Calculated properties

Calculations on ZrO2: monoclinic ZrO2 with 3 O removed, in charge state +1, structure 5251a6 with our DFT code (PBEsol) yield an energy from the start of 0.36 eV.
Calculations on AlGa3As2Sb2 strained by −1% and capped with Ga3InPAs3, anion layer first with GGA-PBEsol yield a size of the barrier's strain of 2.15 %.
Calculations on Rb2Pb(SeO3)2 [R-3m, rhombohedral] with r²SCAN yield an energy of formation of -1.4 eV/atom.
With VASP (PBEsol with hybrid band edges), we obtain for Si with 30% Ge, doped with 10^19.25 cm⁻³ Ga and 10^16 cm⁻³ P, grown at 900 °C with 10^0 bar of hydrogen, annealed at 625 °C a log10 of the holes per cm³ of 19.25, an acceptor level of 0.0326 eV, a log10 of the solubility per cm³ of 19.95 and a supersaturation of -0.326 eV.